When ScVRu₂ (No. 225) is calculated with r²SCAN, the absorption cross section per particle volume (C_abs/V) for a small sphere immersed in water, 400 to 700 nm is 7.9 μm²/μm³ and the absorption cross section per particle volume (C_abs/V) for a small sphere immersed in water, 700 to 1350 nm is 2.5 μm²/μm³.
We ran r²SCAN on Ni₂Zn₃Sn₂ (No. 194) and found that its absorption cross section per particle volume (C_abs/V) for a small sphere immersed in water, 400 to 700 nm is 15 μm²/μm³ and its absorption cross section per particle volume (C_abs/V) for a small sphere immersed in water, 700 to 1350 nm is 5.7 μm²/μm³.
We ran r²SCAN on PdPt₈B₅ (No. 12) and found that its absorption cross section per particle volume (C_abs/V) for a small sphere immersed in water, 400 to 700 nm is 14 μm²/μm³ and its absorption cross section per particle volume (C_abs/V) for a small sphere immersed in water, 700 to 1350 nm is 5.6 μm²/μm³.
We ran r²SCAN on La₂PdCu₃Zn₄ (No. 115) and found that its absorption cross section per particle volume (C_abs/V) for a small sphere immersed in water, 400 to 700 nm is 26 μm²/μm³ and its absorption cross section per particle volume (C_abs/V) for a small sphere immersed in water, 700 to 1350 nm is 3.7 μm²/μm³.